Simulation summary

* first transition state in the aqueous cleavage of the Sn-O bond of Sn(OH)3-OGa(OH)2(H2O) (a cluster model of an oxide of In, Ga, Zn or Sn, such as IGZO or ITO) by HF2⁻, 3 further explicit waters, etchant at 1 mol/L, a path on which the metal first binds the new group; at this point: Sn-F forms and H transfer: ωB97M-V/SMD//B3LYP-D4 Sn–O(leaving group) Wiberg bond index 0.38, net atomic charge of the tin centre from intrinsic atomic orbitals 1.95 e, IAO charge on the leaving O -0.85 e, WBI of the forming Sn–F bond 0.05